formula, symmetry, theory, result
LaSBr, "P2_1/c, monoclinic", DD-r2SCANH with spin-orbit coupling, "DD-r²SCANH direct–fundamental gap difference Eg,dir − Eg 0.06 eV"
CsNaThF6, "P-3, trigonal", r²SCAN, average volume per atom 16.9 A^3/atom
LiMgFeV2O8, "Cm, monoclinic", r2SCAN+U, average volume per atom 11.3 A^3/atom
KNaCr2O4, "Imma, orthorhombic", r²SCAN, "maximum on-site magnetic moment 2.56 μ_B; magnetisation μ0M 0.79 T; lowest energy among non-FM spin configurations, referenced to FM 1 meV per magnetic atom"
Cu2MgO2, "P4_12_12, tetragonal", r²SCAN, density 5.04 g/cm3; E_compound − E_competing phases 80 meV/atom; cohesive energy (E_coh) 4.45 eV/atom
Na2MnO2, "Cccm, orthorhombic", r²SCAN, density 3.28 g/cm3; E_compound − E_competing phases 116 meV/atom; cohesive energy (E_coh) 3.80 eV/atom
YbCuGa3, "C2/m, monoclinic", r²SCAN, E_f -0.47 eV/atom
Mn2NiPd7, "Cmmm, orthorhombic", GGA-PBE, E_f -0.15 eV/atom
AgCaTeF, "P4/nmm, tetragonal", r2SCAN+rVV10, E_f -2.09 eV/atom
HgF4, "Cmce, orthorhombic", r²SCAN, net magnetic moment μ 0.00 μB per atom
Ba2TiNbS6, "P-6m2, hexagonal", HSE, computed bandgap energy 0.00 eV
Mn4F15, "C2, monoclinic", r2SCAN+rVV10, average volume per atom 11.7 A^3/atom